First-principles data

formula; system; functional; remark; result
H-covered Si(001)-2×1; "reaction PH3(g) + H* → PH2* + H2(g) (exchange with a surface group; the two bonds swap partners) at a surface Si atom, A = 2.36 nm² per surface cell"; ωB97M-V//r2SCAN+rVV10 with a CCSD(T) cluster correction; not checked against measurements; "E_a from the adsorbed state 2.57 eV; relative energy of the transition state (zero = separated reactants) 2.29 eV; E_a,rev (from adsorbed products) 2.58 eV; maximum uphill energy along the full pathway through desorption, from any state to any later one 2.57 eV"
hydroxylated (101) surface of α-cristobalite SiO₂, 4.9 OH nm⁻², all single silanols; "reaction O-Hf(C5H5)(NMe2)2* + O3 → O-Hf(C5H5)(NMe2)(NMeCH2-OOOH)* (oxidant's insertion; following O-H* + HfCp(NMe2)3 → O-Hf(C5H5)(NMe2)2* + HNMe2; the grafted Hf is bonded to one O of the surface), A = 1.63 nm² per surface cell"; rev-vdW-DF2//r2SCAN+rVV10; "not checked against measurements; a barrierless path may exist; a higher saddle may lie on the way; a lower path may exist; an electron probably moves on adsorption; one determinant describes ozone poorly; the surface has already gained unpaired spins"; "E_a from the adsorbed state 0.05 eV; overall activation energy, largest rise from any state to a later one 0.05 eV"
amorphous Si3N4 with 4.3 NH2 and 4.3 NH per nm²; reaction N-H* + Hf(NMe2)4 → N-Hf(NMe2)3* + HNMe2 (first ligand exchange), 1.16 nm² cell; ωB97M-V//r2SCAN+rVV10; "r2SCAN+rVV10 missed its lab check on barriers; a more strongly bound state lies off this path; its edge-sharing tetrahedra may be unusually reactive; one patch of a glass that a learned potential made"; E_a from the adsorbed state 0.49 eV
Si₀.₅Ge₀.₅(100)-(2×1), with one Cl on each dimer atom; "etch step (*Ge)2GeCl2 + HCl(g) → (*Ge)GeCl3 + *GeH (HCl breaking the Ge-Ge back bond; once the site has reacted with 1 Cl2), at a site where one Ge atom starts bonded to Cl at 2.14, Cl at 2.25, Ge at 2.43, Ge at 2.53 Å, 1.22 nm² cell"; HSE06-D3(BJ)//r2SCAN+rVV10 with a ωB97M-V cluster correction; "r2SCAN+rVV10 missed its lab check on barriers; includes the strain of a crowded layer; one random arrangement of the alloy"; "E_a from the adsorbed state 1.41 eV; apparent activation barrier relative to the separated reactants 1.15 eV; E_a,rev 1.91 eV"